First-principles data

- InSb2O6 in P4_2/mnm, no. 136: r²SCAN+rVV10 mass density 6.67 g/cm3, energy above the convex hull of competing phases 97 meV/atom, crystal binding energy relative to isolated atoms 4.44 eV atom⁻¹, DOS at EF 0.15 per eV per atom
- Zr5N4 in I4/m, no. 87: DFT-r2SCAN mass density 7.02 g/cm3, energy above the convex hull of competing phases 5 meV/atom, crystal binding energy relative to isolated atoms 7.04 eV atom⁻¹, DOS at EF 0.51 per eV per atom
- ScInS2 in R-3m: r²SCAN+rVV10 mass density 4.17 g/cm3, energy above the convex hull of competing phases 47 meV/atom, crystal binding energy relative to isolated atoms 4.77 eV atom⁻¹
- HgGeSe3 in C2221: r²SCAN+rVV10 mass density 6.14 g/cm3, energy above the convex hull of competing phases 21 meV/atom, crystal binding energy relative to isolated atoms 2.85 eV atom⁻¹
- CaNiOs3Sb12 in R-3: DFT-r2SCAN mass density 8.73 g/cm3, crystal binding energy relative to isolated atoms 3.86 eV atom⁻¹, DOS at EF 0.002 per eV per atom
- ZrRuSi in P-62m: DFT-r2SCAN mass density 7.69 g/cm3, energy above the convex hull of competing phases 10 meV/atom, crystal binding energy relative to isolated atoms 6.54 eV atom⁻¹, DOS at EF 0.43 per eV per atom
- Nd3Dy3Pb2C2 in R-3m, no. 166: DFT-r2SCAN mass density 8.97 g/cm3, energy above the convex hull of competing phases 7 meV/atom, DOS at EF 0.44 per eV per atom
- Rb3Li4Mg4H5F10 in Cmmm: r²SCAN+rVV10 mass density 3.22 g/cm3, energy above the convex hull of competing phases 39 meV/atom, crystal binding energy relative to isolated atoms 3.85 eV atom⁻¹